Within TASK, O_i in the interface region of Al<sub>2</sub>O<sub>3</sub> on As-terminated In<sub>0.5</sub>Ga<sub>0.5</sub>As(001) (0.4 Å into the In0.5Ga0.5As from interface 1, the upper As-terminated (001) face of In0.5Ga0.5As against Al2O3, bonded to 3 Al at charge 0, bonded to 3 Al at charge -2) (remark: one site in one model; shallow levels aren't counted; the defect moves or rebonds away from this site; its depth differs with its charge) is found to have a stable charge with the Fermi level at the VBM of In0.5Ga0.5As of -1 e and a stable charge with the Fermi level at the CBM of In0.5Ga0.5As of -2 e.